Simulation summary

compound & symmetry & case & functional & result \\
\hline
Ba2PbBi2 & Cmc21 & - & sX-LDA & computed energy band gap 0.2 eV \\
ordered Hf$_{0.25}$Zr$_{0.75}$Se$_{1.5}$Te$_{0.5}$ & P3m1, #156 & - & HSE06+D3(BJ) & computed energy band gap 0.0 eV \\
Ag$_3$LaGa$_2$O$_6$ & C2/m, #12 & +2% uniaxial deformation along [100] & HSE06 & lattice constant a 5.691 Å; b lattice parameter 9.615 Å; lattice parameter c 6.486 Å; crystallographic density D$_x$ 6.810 g/cc; mean nearest-neighbor separation 2.068 Å; minimum first-shell coordination distance d$_{min}$ of Ag 2.073 Å \\
PbBPO5 & P3121 & -1.2% biaxial strain in the (10-10) plane & PET-OMat-S (machine-learned potential) & energy difference ΔE with respect to the unstrained lattice 2.100 meV atom⁻¹; average in-plane stress (σ$_{xx}$ + σ$_{yy}$)/2 (tensile > 0) -2.335 GPa \\